{"formula": "Rb2GeS3", "sg": "#12", "xc": "PBE", "shortest S–neighbor distance in the first coordination shell [Å]": 2.187, "maximum first-shell S–neighbour separation r_max [Å]": 2.321}
{"formula": "copper cadmium gallium sulfide CuCd2GaS4", "sg": "#121", "case": "-3.6% (100) biaxial strain, out-of-plane dimension fixed", "xc": "PBE", "remark": "doubtful", "shortest S–neighbor distance in the first coordination shell [Å]": 2.286}
{"formula": "bismuth vanadium sulfide BiVS4", "sg": "#10", "xc": "PBE+D3(BJ)", "shortest S–neighbor distance in the first coordination shell [Å]": 2.331, "maximum first-shell S–neighbour separation r_max [Å]": 2.398}
{"formula": "Ge2STe", "sg": "#6", "xc": "PBEsol", "shortest S–neighbor distance in the first coordination shell [Å]": 2.430, "maximum first-shell S–neighbour separation r_max [Å]": 2.541}
{"formula": "GeBiGaS4", "sg": "#119", "xc": "PBE", "remark": "doubtful", "shortest S–neighbor distance in the first coordination shell [Å]": 2.373}
{"formula": "Ge8SSe3Te4", "sg": "#6", "xc": "rev-vdW-DF2", "shortest S–neighbor distance in the first coordination shell [Å]": 2.416, "maximum first-shell S–neighbour separation r_max [Å]": 2.558}
{"formula": "tantalum vanadium sulfide TaVS5", "sg": "#6", "xc": "LDA", "shortest S–neighbor distance in the first coordination shell [Å]": 2.190, "maximum first-shell S–neighbour separation r_max [Å]": 2.374}
{"formula": "Pb2SO5", "sg": "C2/m", "xc": "r2SCAN", "shortest S–neighbor distance in the first coordination shell [Å]": 1.478, "maximum first-shell S–neighbour separation r_max [Å]": 1.485}
{"formula": "Sb2S3", "sg": "#12", "xc": "PBE+D3(BJ)", "shortest S–neighbor distance in the first coordination shell [Å]": 2.488, "maximum first-shell S–neighbour separation r_max [Å]": 2.674}
{"formula": "B2Nb2SO7", "sg": "#8", "xc": "PBEsol", "shortest S–neighbor distance in the first coordination shell [Å]": 1.890, "maximum first-shell S–neighbour separation r_max [Å]": 1.890}
{"formula": "MnPS3", "sg": "C2/m", "xc": "rev-vdW-DF2", "shortest S–neighbor distance in the first coordination shell [Å]": 2.044, "maximum first-shell S–neighbour separation r_max [Å]": 2.045}
{"formula": "Ga8Se5S3", "sg": "#8", "xc": "r2SCAN+D3(BJ)", "shortest S–neighbor distance in the first coordination shell [Å]": 2.336, "maximum first-shell S–neighbour separation r_max [Å]": 2.352}
{"formula": "Mo3ReS4Te4", "sg": "Pm", "xc": "r2SCAN+D3(BJ)", "shortest S–neighbor distance in the first coordination shell [Å]": 2.393, "maximum first-shell S–neighbour separation r_max [Å]": 2.606}
{"formula": "Pb2Sn4S3Se3", "sg": "Pm", "xc": "PBE", "shortest S–neighbor distance in the first coordination shell [Å]": 2.807, "maximum first-shell S–neighbour separation r_max [Å]": 3.197}
{"formula": "Zn8S2Se3Te3", "sg": "#6", "xc": "PBE", "shortest S–neighbor distance in the first coordination shell [Å]": 2.366, "maximum first-shell S–neighbour separation r_max [Å]": 2.444}
{"formula": "niobium tin sulfide NbSnS4", "sg": "#12", "xc": "PBE+D3(BJ)", "shortest S–neighbor distance in the first coordination shell [Å]": 2.462, "maximum first-shell S–neighbour separation r_max [Å]": 2.635}
{"formula": "Ge3SSeTe", "sg": "#8", "xc": "PBE", "shortest S–neighbor distance in the first coordination shell [Å]": 2.486, "maximum first-shell S–neighbour separation r_max [Å]": 2.560}
{"formula": "Pt2SSe3", "sg": "#8", "xc": "PBE+D3(BJ)", "shortest S–neighbor distance in the first coordination shell [Å]": 2.418, "maximum first-shell S–neighbour separation r_max [Å]": 2.435}
{"formula": "vanadium tin sulfide VSn3S8", "sg": "#10", "xc": "PBE+D3(BJ)", "shortest S–neighbor distance in the first coordination shell [Å]": 2.362, "maximum first-shell S–neighbour separation r_max [Å]": 2.598}
{"formula": "Sn3TiS4Se4", "sg": "#12", "xc": "r2SCAN", "shortest S–neighbor distance in the first coordination shell [Å]": 2.466, "maximum first-shell S–neighbour separation r_max [Å]": 2.595}
{"formula": "Ge2Sb2S5", "sg": "#8", "xc": "r2SCAN", "shortest S–neighbor distance in the first coordination shell [Å]": 2.376, "maximum first-shell S–neighbour separation r_max [Å]": 3.301}
{"formula": "zirconium sulfide ZrS3", "sg": "#11", "xc": "r2SCAN+D3(BJ)", "shortest S–neighbor distance in the first coordination shell [Å]": 2.066, "maximum first-shell S–neighbour separation r_max [Å]": 2.722}
{"formula": "FePS3", "sg": "C2/m", "xc": "rev-vdW-DF2", "remark": "not the ground state", "shortest S–neighbor distance in the first coordination shell [Å]": 2.034, "maximum first-shell S–neighbour separation r_max [Å]": 2.065}
{"formula": "Mn3SSe2", "sg": "#12", "xc": "PBEsol", "shortest S–neighbor distance in the first coordination shell [Å]": 2.494, "maximum first-shell S–neighbour separation r_max [Å]": 2.605}